Computed values

amorphous HfO2 with 6.7 OH per nm², reaction O-H* + Hf(NEtMe)4 → O-Hf(NEtMe)3* + HNEtMe (Hf(NEtMe)4 = tetrakis(ethylmethylamido)hafnium) at a full inhibitor layer of trimethoxy(propyl)silane (bound by Si(nPr)(OMe)3 + H* → SiC5H13O2* + CH4O; 2.5 per nm²), less one molecule per cell,, 1.19 nm² cell / r²SCAN+rVV10 (remark: not checked against measurements; one patch of a glass that a learned potential made) / transition-state level, with the zero of energy at the separated reactants: 0.31 eV / TS energy on the inhibited surface relative to that on the uninhibited surface, each at its best site: 2.47 eV / final-state energy with products adsorbed, relative to reactants at infinite separation: -0.76 eV / reaction energy including product desorption, relative to the separated reactants: -0.56 eV
a-SiCN:H (39 at.% H, Si36N22C28H54), reaction Si-C + H2S → Si-SH + H-C of one molecule with one Si-C bond, for one 1.85 Å bond taken as typical, with C (coordinated to 1 H and 3 Si, at 106°, 110° and 116° to the bond) displaced from the attacked Si (coordinated to 1 H, 1 N and 2 C) / r²SCAN on r²SCAN+rVV10 geometries (remark: barely checked against measurements; the glass is a bond-switching model; probably about 0.2 eV too low, to judge by coupled cluster on molecules) / TS energy (relative to the isolated molecule and bare glass): 3.28 eV / E_TS − E(lowest state of the molecule beside the bond): 3.17 eV
β-Si3N4(0001) with Cl and NH coverages of 6.0 and 6.0 nm⁻², reaction Cl* + aniline → NHPh* + HCl, cell footprint 1.50 nm² / ωB97M-V//r²SCAN+rVV10 with a CCSD(T) cluster correction (remark: r2SCAN+rVV10 missed its lab check on barriers) / transition-state level, with the zero of energy at the separated reactants: 1.30 eV
organosilicate glass (SiCOH) in porous form (methyl:Si = 2:3, cell formula Si27C18O45H54), reaction Si-CH3 + H2 → Si-H + CH4 of one molecule with one Si-CH3 bond, min. found across such bonds / r²SCAN on r²SCAN+rVV10 geometries (remark: barely checked against measurements; the glass is a bond-switching model; probably about 0.2 eV too low, to judge by coupled cluster on molecules) / TS energy (relative to the isolated molecule and bare glass): 2.96 eV
clean Ru(0001) surface, reaction Hf(OtBu)4 → Hf(OtBu)3* + OtBu* (Hf(OtBu)4 = tetrakis(tert-butoxo)hafnium) at a full inhibitor layer of acetic acid (bound by AcOH → C2H3O2* + ½ H2; 7.6 per nm²), less one molecule per cell,, cell footprint 1.57 nm² / r²SCAN+rVV10 (remark: not checked against measurements; from a constrained structure, not a true saddle) / transition-state level, with the zero of energy at the separated reactants: 2.64 eV / reaction barrier from the adsorbed state: 3.40 eV / TS energy on the inhibited surface relative to that on the uninhibited surface, each at its best site: 5.08 eV
clean TiN (100) facet, reaction [C2H6N]* + Mo(PhEt)2 → [C2H6N]Mo(PhEt)* + PhEt (Mo(PhEt)2 = bis(ethylbenzene)molybdenum) at a full inhibitor layer of bis(dimethylamino)dimethylsilane (bound by SiMe2(NMe2)2 → SiC4H12N* + C2H6N*; 1.1 per nm²), cell footprint 1.78 nm² / rev-vdW-DF2//r²SCAN+rVV10 (remark: not checked against measurements; a structure isn't fully relaxed; from a constrained structure, not a true saddle; the true top may be higher) / transition-state level, with the zero of energy at the separated reactants: 1.49 eV
x = 1.5 composition of a-SiOₓ modeled by Si44O66, reaction Si-Si + HF → Si-F + H-Si of one molecule with one Si-Si bond, attack at Si bearing 2 O and 2 Si, leaving Si bearing 2 O and 2 Si at 101°, 111° and 122° to the reacting bond, one 2.33 Å bond chosen for low transition-state energy / r²SCAN on r²SCAN+rVV10 geometries (remark: barely checked against measurements; the glass is a bond-switching model; probably about 0.2 eV too low, to judge by coupled cluster on molecules; the highest of 2 saddles) / TS energy (relative to the isolated molecule and bare glass): 0.68 eV / E_TS − E(lowest state of the molecule beside the bond): 0.98 eV
amorphous Al2O3 surface with an OH density of 7.2 nm⁻², reaction [C6H4N3]* + MoO2Cl2 → Cl* + [C6H4N3]MoO2Cl at a full inhibitor layer of benzotriazole (bound by benzotriazole + OH* → C6H4N3* + H2O; 3.6 per nm²), less one molecule per cell,, cell footprint 1.11 nm² / r²SCAN+rVV10 (remark: not checked against measurements; from a constrained structure, not a true saddle; one patch of a glass that a learned potential made; the slab has a lower form) / transition-state level, with the zero of energy at the separated reactants: 0.48 eV / reaction barrier from the adsorbed state: 1.80 eV